According to rVV10, an atomically thin sheet of monoclinic ordered W₀.₅Mo₀.₅O₃ (Pm) (1 monolayer) (remark: doubtful) has a conduction band minimum below the vacuum level of 7.59 eV.
According to PBE, a (0 0 1) slab of CrB-type calcium monosilicide (Cmcm) (11.7 Å thick) has a nearest-neighbor distance averaged over all atoms of 2.745 Å, a distance between the top and bottom atomic planes of the slab of 10.22 Å and a minimum distance between any two atoms of 2.382 Å.
According to r²SCAN, AlB3N2P2 (Imm2) has a conduction-band effective mass of 0.63 m_0.
According to PBE+D3(BJ), a neutral Sn vacancy (site 1 of 2) in Sn3GeO8 (Cmmm) (24-atom cell) has a cell spin magnetic moment of 4 Bohr magnetons and a highest spin magnetic moment among all atomic sites of 0.557 Bohr magnetons.
According to PBE0@PBE, a (0 1 0) slab of monoclinic hafnium oxide (P2₁/c) (5.2 Å thick) has a conduction band minimum below the vacuum level of 1.33 eV. Measurements on HfO2 (phase not stated) find an electron affinity of 2.7 eV.
At the PBE0@PBE level, a (001) film of AgCl (about 11 Å thick, with Na for the outermost Ag) shows a computed bandgap energy of 4.02 eV.
According to PBE, the (001) surface of rock-salt YS (Fm-3m) (13.8 Å film) has a density of states within about 0.2 eV of the Fermi energy of 0.411 states/eV per atom.
According to PBEsol, Hf3Fe3Pb2Ge (P-6) has a highest spin magnetic moment among all atomic sites of 1.732 Bohr magnetons.
At the LDA level, the Zr_W defect (next to 4 Ge and 6 Si) in orthorhombic WSiGe (Pmmn) (25% Zr-doped) shows a density of states within about 0.4 eV of the Fermi energy of 0.260 states/eV per atom.
At the PW91 level, a (1 1 0) slab of tetragonal ordered Rb₀.₅K₀.₅Cl (P4/mmm) (12.5 Å thick) shows a conduction band minimum below the vacuum level of 1.14 eV.
According to LDA, a (1 1 0) slab of tetragonal Ca₃BN₃ (P4/mmm) (12.6 Å thick) has a conduction band minimum below the vacuum level of 2.42 eV.
According to MACE-MPA-0 (machine-learned potential), the (001) surface of rock-salt CsBr (Fm-3m) (10.8 Å film) has a surface energy σ of 0.10 J/m2.
According to PBE, the V_Li⁰ defect (11-fold site) in rhombohedral Li₂Si (R-3m) (24 atoms/cell) has a density of states within about 0.4 eV of the Fermi energy of 0.181 states/eV per atom.
According to PBEsol, the V_Rb⁰ defect in cubic rubidium cadmium fluoride (40 atoms/cell) (remark: doubtful) has a cell spin magnetic moment of 0.229 Bohr magnetons and a highest spin magnetic moment among all atomic sites of 0.008 Bohr magnetons.
According to PBE+D3(BJ), an atomically thin sheet of monoclinic ZrMoSe₂Te₂ (Cm) (layer count 2) has an E_vac − E_F of 4.77 eV.
At the LDA level, a (10-11) slab of rhombohedral Cu₄Al (R-3m) (9.0 Å thick) (remark: doubtful: it includes the strain energy of another functional's geometry) shows a surface energy σ of 1.53 J/m2.